DFT results

Q: What does PBE0 give for Y$_2$Te$_4$O$_{11}$ [C2/c, monoclinic]?
A: The calculated least direct gap is 5.55 eV, the calculated band gap with spin-orbit coupling is 5.44 eV, the density is 5.76 g/cm³ and the energy above competing phases is -3 meV/atom.